{"compound": "gas-phase dissociative electron attachment e⁻ + GeH(OMe)2 → Ge(OMe)2 + H⁻", "method": "ωB97M-V//ωB97X-D3(BJ)", "remark": "not checked against measurements", "thermodynamic threshold (T = 0 K) [eV]": 0.26}
{"compound": "gas-phase ion-pair formation e⁻ + BH2(OSiMe3) → BH2⁺ + OSiMe3⁻ + e⁻", "method": "PBE0-D3(BJ)//ωB97X-D3(BJ)", "remark": "not checked against measurements", "thermodynamic threshold (T = 0 K) [eV]": 12.05}
{"compound": "gas-phase dissociative electron attachment e⁻ + PhCOOH → Ph + HOCO⁻", "system": "parent molecule: benzoic acid", "method": "CCSD(T)//ωB97X-D3(BJ)", "remark": "not checked against measurements", "thermodynamic threshold (T = 0 K) [eV]": 3.14}
{"compound": "dissociative electron ionisation of an isolated SiFBrI molecule into SiFI⁺, atomic bromine and 2 outgoing electrons", "method": "PBE0-D3(BJ)//ωB97X-D3(BJ)", "remark": "not checked against measurements", "thermodynamic threshold (T = 0 K) [eV]": 11.66}
{"compound": "dissociative electron ionisation of an isolated IrO2(OH)2 molecule into IrO(OH)2⁺, atomic oxygen and 2 outgoing electrons", "method": "PBE0-D3(BJ)//ωB97X-D3(BJ)", "remark": "not checked against measurements", "thermodynamic threshold (T = 0 K) [eV]": 12.43}
{"compound": "gas-phase dissociative electron attachment e⁻ + ZrH(NHMe)3 → Zr(NHMe)3⁻ + H", "method": "PBE0-D3(BJ)//ωB97X-D3(BJ)", "remark": "not checked against measurements", "thermodynamic threshold (T = 0 K) [eV]": 2.96}
{"compound": "formation of the Bi(SH)⁺/SH⁻ ion pair in electron collisions with free Bi(SH)2 molecules", "method": "PBE0-D3(BJ)//ωB97X-D3(BJ)", "remark": "not checked against measurements", "thermodynamic threshold (T = 0 K) [eV]": 7.63}
{"compound": "the gas-phase dissociative ionization e⁻ + SnH3(OSiMe3) → SnH3⁺ + OSiMe3 + 2 e⁻", "method": "ωB97M-V//ωB97X-D3(BJ)", "remark": "not checked against measurements", "thermodynamic threshold (T = 0 K) [eV]": 11.59}
{"compound": "gas-phase dissociative electron attachment e⁻ + GeH(OMe) → Ge(OMe)⁻ + H", "method": "B2GP-PLYP-D3(BJ)//ωB97X-D3(BJ)", "remark": "not checked against measurements", "thermodynamic threshold (T = 0 K) [eV]": 2.21}
{"compound": "gas-phase ion-pair formation e⁻ + MoCl(NCMe)2 → MoCl(NCMe)⁻ + MeCN⁺ + e⁻", "system": "NCMe: acetonitrile", "method": "B2GP-PLYP-D3(BJ)//ωB97X-D3(BJ)", "remark": "not checked against measurements", "thermodynamic threshold (T = 0 K) [eV]": 11.78}
{"compound": "gas-phase dissociative ionization e⁻ + Et2S2 → CH3CH2SSCH2CH2 + H⁺ + 2 e⁻", "system": "parent molecule: diethyl disulfide", "method": "r2SCAN-D4//ωB97X-D3(BJ)", "remark": "not checked against measurements", "thermodynamic threshold (T = 0 K) [eV]": 17.62}
{"compound": "the gas-phase dissociative electron attachment e⁻ + InMe(NEtMe) → InMe⁻ + NEtMe", "method": "B2GP-PLYP-D3(BJ)//ωB97X-D3(BJ)", "remark": "not checked against measurements", "thermodynamic threshold (T = 0 K) [eV]": 0.96}
{"compound": "gas-phase dissociative electron attachment e⁻ + ReO(NMe2) → Re(NMe2) + O⁻", "method": "ωB97M-V//ωB97X-D3(BJ)", "remark": "not checked against measurements", "thermodynamic threshold (T = 0 K) [eV]": 5.27}
{"compound": "dissociative ionization of gaseous ReO2Cl2 into ReO2Cl + Cl⁺ + 2 e⁻ by electron impact", "method": "PBE0-D3(BJ)//ωB97X-D3(BJ)", "remark": "not checked against measurements", "thermodynamic threshold (T = 0 K) [eV]": 16.33}
{"compound": "dissociative ionization of gaseous ZnHF into ZnF + H⁺ + 2 e⁻ by electron impact", "method": "r2SCAN-D4//ωB97X-D3(BJ)", "remark": "not checked against measurements", "thermodynamic threshold (T = 0 K) [eV]": 17.01}
{"compound": "electron attachment to an isolated TiF3(OH) molecule with dissociation into neutral TiF3 and the OH⁻ anion", "method": "B2GP-PLYP-D3(BJ)//ωB97X-D3(BJ)", "remark": "not checked against measurements", "thermodynamic threshold (T = 0 K) [eV]": 2.86}
{"compound": "gas-phase dissociative ionization e⁻ + MoCp(CO)3 → MoCp(CO)2 + CO⁺ + 2 e⁻", "method": "B2GP-PLYP-D3(BJ)//ωB97X-D3(BJ)", "remark": "not checked against measurements", "thermodynamic threshold (T = 0 K) [eV]": 16.22}
{"compound": "formation of the ScCl2⁺/SH⁻ ion pair in electron collisions with free ScCl2(SH) molecules", "method": "ωB97M-V//ωB97X-D3(BJ)", "remark": "not checked against measurements", "thermodynamic threshold (T = 0 K) [eV]": 8.78}
{"compound": "the gas-phase dissociative electron attachment e⁻ + Se(OEt)2 → Se(OEt) + OEt⁻", "method": "CCSD(T)//ωB97X-D3(BJ)", "remark": "not checked against measurements", "thermodynamic threshold (T = 0 K) [eV]": 0.86}
{"compound": "gas-phase ion-pair formation e⁻ + GeMe(OH)3 → Ge(OH)3⁻ + CH3⁺ + e⁻", "method": "r2SCAN-D4//ωB97X-D3(BJ)", "remark": "not checked against measurements", "thermodynamic threshold (T = 0 K) [eV]": 10.97}
{"compound": "the gas-phase dissociative ionization e⁻ + AlH3(PH3) → AlH3⁺ + PH3 + 2 e⁻", "method": "r2SCAN-D4//ωB97X-D3(BJ)", "remark": "not checked against measurements", "thermodynamic threshold (T = 0 K) [eV]": 10.82}
{"compound": "gas-phase dissociative ionization e⁻ + nBuOH → nBu⁺ (rearranged) + OH + 2 e⁻", "system": "parent molecule: 1-butanol", "method": "ωB97M-V//ωB97X-D3(BJ)", "thermodynamic threshold (T = 0 K) [eV]": 10.92}
{"compound": "dissociative ionization of gaseous V(O)H3 into VH3 + O⁺ + 2 e⁻ by electron impact", "method": "B2GP-PLYP-D3(BJ)//ωB97X-D3(BJ)", "remark": "not checked against measurements", "thermodynamic threshold (T = 0 K) [eV]": 20.48}
{"compound": "gas-phase ion-pair formation e⁻ + MoO2(NEtMe) → MoO2⁻ + NEtMe⁺ (rearranged) + e⁻", "method": "r2SCAN-D4//ωB97X-D3(BJ)", "remark": "not checked against measurements", "thermodynamic threshold (T = 0 K) [eV]": 7.18}